Calculations on ErCoTl4 in Cmcm, orthorhombic with DFT-PBE yield a formation energy of 0.09 eV per atom.

With DFT-r2SCAN, we obtain for K3Ta2NbO9 in P4/mmm, tetragonal a formation energy of -2.87 eV per atom.

With PBE+U, we obtain for Li4Fe2O5 in C2/c, monoclinic a formation energy of -1.84 eV per atom.

With DFT-PBEsol, we obtain for HfVS4 in P21/m a formation energy of -1.14 eV per atom.